Simulation summary

We ran hybrid DFT (HSE06) on Mg on Ga's site with added H near the interface of amorphous SiO2 on amorphous InGaZnO4 (2.7 Å into the amorphous InGaZnO4 from interface 1) (remark: one site in one model; shallow levels aren't counted) and found that its stable charge with the Fermi level at the VBM of amorphous InGaZnO4 is 2 e and its stable charge with the Fermi level at the CBM of amorphous InGaZnO4 is 0.00 e.